optB88-vdW//rev-vdW-DF2 gives BH3* → BH2* + H* on Mo(110) precovered with 8.0 O/nm² (simulation cell of 1.12 nm² in the surface plane) (remark: the same calculation in rev-vdW-DF2 missed its lab check on clean surfaces' barriers) an ETS − E(separately adsorbed products) of 0.45 eV and a ΔETS relative to the clean surface (gas-phase reference for both) of 0.82 eV.